Computed values

Within r²SCAN+SOC, electrons as charge carriers in BiGeTe3 in #162 (remark: The undoped crystal's own electrons and holes change the coefficient by 10 μV/K or more up to 10¹⁸ per cm³ at 300 K, up to 10¹⁹ at 600 K and up to 10¹⁹ at 900 K, and the second set's often at heavier doping and lower temperature too. Those values hang on the gap, and on giving electrons and holes the same relaxation time. r2SCAN usually makes a gap too narrow. HSE06 gives these bands a gap of 0.08 eV) is found to have a Seebeck coefficient at 600 K (doping 1e+18 per cm³) of -91 μV/K, a Seebeck coefficient at 600 K (doping 1e+19 per cm³) of -160 μV/K and a Seebeck coefficient at 600 K (doping 1e+20 per cm³) of -114 μV/K.
Electrons as charge carriers in lanthanum oxyorthosilicate (La2SiO5) in #15 was studied in r²SCAN+SOC, where its Seebeck coefficient at 600 K (doping 1e+18 per cm³) equals -559 μV/K, its Seebeck coefficient at 600 K (doping 1e+19 per cm³) equals -362 μV/K, its Seebeck coefficient at 600 K (doping 1e+20 per cm³) equals -175 μV/K and its Seebeck coefficient at 600 K (doping 1e+21 per cm³) equals -13 μV/K.
Holes in BaAu2Te2 in I41/amd was studied in r²SCAN+SOC, where its Seebeck coefficient at 600 K (doping 1e+18 per cm³) equals 591 μV/K, its Seebeck coefficient at 600 K (doping 1e+19 per cm³) equals 394 μV/K, its Seebeck coefficient at 600 K (doping 1e+20 per cm³) equals 208 μV/K and its Seebeck coefficient at 600 K (doping 1e+21 per cm³) equals 69 μV/K.
Electrons as charge carriers in Cs2RbYF6 (cesium rubidium yttrium fluoride) in #225 was studied in r²SCAN+SOC, where its Seebeck coefficient at 600 K (doping 1e+18 per cm³) equals -490 μV/K, its Seebeck coefficient at 600 K (doping 1e+19 per cm³) equals -294 μV/K and its Seebeck coefficient at 600 K (doping 1e+20 per cm³) equals -121 μV/K.
Within HSE06+SOC, electrons in AlOCl in Pmmn is found to have a Seebeck coefficient at 600 K (doping 1e+18 per cm³) of -462 μV/K, a Seebeck coefficient at 600 K (doping 1e+19 per cm³) of -267 μV/K and a Seebeck coefficient at 600 K (doping 1e+20 per cm³) of -102 μV/K.
Holes in In2GeS in #122 was studied in HSE06+SOC, where its Seebeck coefficient at 600 K (doping 1e+18 per cm³) equals 722 μV/K, its Seebeck coefficient at 600 K (doping 1e+19 per cm³) equals 536 μV/K, its Seebeck coefficient at 600 K (doping 1e+20 per cm³) equals 341 μV/K and its Seebeck coefficient at 600 K (doping 1e+21 per cm³) equals 160 μV/K.
Holes in In6TeO12 in R-3 was studied in r²SCAN+SOC (remark: The holes are so heavy that they may hop rather than move in bands, which the calculation assumes), where its Seebeck coefficient at 600 K (doping 1e+18 per cm³) equals 879 μV/K, its Seebeck coefficient at 600 K (doping 1e+19 per cm³) equals 681 μV/K, its Seebeck coefficient at 600 K (doping 1e+20 per cm³) equals 483 μV/K and its Seebeck coefficient at 600 K (doping 1e+21 per cm³) equals 286 μV/K.
Within HSE06+SOC, holes in MgZnSe2 (magnesium zinc selenide) in #156 is found to have a Seebeck coefficient at 600 K (doping 1e+18 per cm³) of 652 μV/K, a Seebeck coefficient at 600 K (doping 1e+19 per cm³) of 454 μV/K, a Seebeck coefficient at 600 K (doping 1e+20 per cm³) of 260 μV/K and a Seebeck coefficient at 600 K (doping 1e+21 per cm³) of 99 μV/K.
Holes in magnesium germanium nitride (MgGeN2) in #122 was studied in r²SCAN+SOC, where its Seebeck coefficient at 600 K (doping 1e+18 per cm³) equals 776 μV/K, its Seebeck coefficient at 600 K (doping 1e+19 per cm³) equals 578 μV/K, its Seebeck coefficient at 600 K (doping 1e+20 per cm³) equals 384 μV/K and its Seebeck coefficient at 600 K (doping 1e+21 per cm³) equals 208 μV/K.
Electrons as charge carriers in potassium tetrachloroplatinate(II) (K2PtCl4) in #123 was studied in r²SCAN+SOC, where its Seebeck coefficient at 600 K (doping 1e+18 per cm³) equals -636 μV/K, its Seebeck coefficient at 600 K (doping 1e+19 per cm³) equals -438 μV/K, its Seebeck coefficient at 600 K (doping 1e+20 per cm³) equals -246 μV/K and its Seebeck coefficient at 600 K (doping 1e+21 per cm³) equals -85 μV/K.
Within HSE06+SOC, holes in Ag2CdSiTe3S in #8 is found to have a Seebeck coefficient at 600 K (doping 1e+18 per cm³) of 598 μV/K, a Seebeck coefficient at 600 K (doping 1e+19 per cm³) of 401 μV/K, a Seebeck coefficient at 600 K (doping 1e+20 per cm³) of 220 μV/K and a Seebeck coefficient at 600 K (doping 1e+21 per cm³) of 88 μV/K.
Electrons in PtSnSe4 in C2/m was studied in HSE06+SOC, where its Seebeck coefficient at 600 K (doping 1e+18 per cm³) equals -669 μV/K, its Seebeck coefficient at 600 K (doping 1e+19 per cm³) equals -472 μV/K, its Seebeck coefficient at 600 K (doping 1e+20 per cm³) equals -285 μV/K and its Seebeck coefficient at 600 K (doping 1e+21 per cm³) equals -131 μV/K.